compound; symmetry; system; functional; remark; result
a-In-Zn-O (cation ratio In:Zn = 2:1); -; "O atom (of a hydroxyl; neighbours In at 2.13 Å (which has 6 O), In at 2.16 Å (6 O); H at 0.992 Å; 0.99 Å from the defect) at interstitial H (charge +1; as a hydroxyl; nearest metals In at 2.6 Å, In at 2.7 Å, In at 3.0 Å, In at 3.1 Å and In at 3.1 Å), 1 eV line broadening, absolute energy scale set by the measured peak of ZnO"; r2SCAN with a full core hole; "such values missed their lab check; a learned potential made the glass; includes a lasting rearrangement of the glass"; "onset of the O K-edge absorption (where the cross-section reaches 0.25 Mb) 532.77 eV; centroid of the O K-edge absorption (over 528 to 548 eV) 539.38 eV; peak energy of the O K-edge absorption (1st of 2 peaks) 534.3 eV; peak energy of the O K-edge absorption (2nd of 2 peaks) 539.3 eV"
S on the Cu site at the CSL interface between Al-terminated θ-CuAl2(001) and Ta-terminated TaN(0001) in the WC structure; -; 1.08 nm² of interface per solute atom, surface cell ratio 3:15, relative rotation 15°, residual TaN strain 0.1% / -3.7%; r²SCAN; "this method missed its lab check; an idealized interface, with no sites tried inside the TaN; the fracture surfaces are metastable; may depend strongly on the coverage; the host has moments that may be an artifact; the conductor would break within itself first"; "Rice-Wang change in the work of separation per solute atom (negative if embrittling) (solute on the CuAl2 fracture surface) -2.04 eV; change in the work of separation per area (solute on the CuAl2 fracture surface) -0.30 J/m²"
amorphous In-Ga-Zn oxide (In:Ga:Zn = 1:3:6); -; O atom (bonded to 1 In, 1 Ga and 1 Zn at 1.82 to 2.21 Å), defect-free, quenched sample 6; r²SCAN; "such values missed their lab check; a learned potential made the glass"; "quadrupole coupling C_Q of ¹⁷O 3.63 MHz; field-gradient asymmetry η 0.37"
the gas-phase addition MoO2Cl2 + GeH4 → Mo(GeH3O)(OH)Cl2; -; -; ωB97X-D3(BJ); -; "activation entropy at 298 K and 1 bar (from separated reactants, singlet path) -145.0 J/(mol K); zero-point contribution to the activation enthalpy (from separated reactants, singlet path) 0.0 kJ/mol"
Al8SbAs7; F-43m; interstitial Ru, an ordered alloy; HSE; "a lower state may be missing; this method missed its lab check"; "highest stable charge 2 e; lowest stable charge 0.00 e"
reaction SiH3N(CH3)2* → N(CH3)2* + SiH3* on Si-terminated MnP-type RhSi(011) (axes b < a < c) precovered with 3.8 CH2CHCH2 per nm²; -; in-plane cell area 1.58 nm²; RPBE//rev-vdW-DF2; "the layer has a lower arrangement that the search missed; the layer rearranges into a higher form than its reference, and a lower one may exist; only an estimate, as no saddle converged"; energy of the transition state less that on the clean surface, both relative to the gas 0.57 eV
grain boundary diffusion of Mg along the Σ3(111)[1-10] symmetric tilt boundary of fcc Al; -; -; RPBE; the same calculation in r2SCAN missed its lab check; segregation energy from its most stable site in bulk Al (negative if bound) -0.03 eV
bare β-Si3N4(0001); -; "C atom (in C3H7O; bonded to H, O and 2 C) of reacted AlMe2(OiPr) (split into Al (on N), 2 × CH3 (on Si) and C3H7O (on Si)), coverage 0.67 per nm²"; r2SCAN ΔSCF on r2SCAN+rVV10 geometries; "not checked against measurements; the surface is metastable, as it has a lower form; other products may be lower"; "core-level C 1s binding-energy shift (relative to C bonded to H, O and 2 C in gaseous AlMe2(OiPr)) 0.32 eV; initial-state part of the C 1s shift (relative to C bonded to H, O and 2 C in gaseous AlMe2(OiPr)) 1.29 eV; final-state (screening) part of the C 1s shift (relative to C bonded to H, O and 2 C in gaseous AlMe2(OiPr)) -0.97 eV"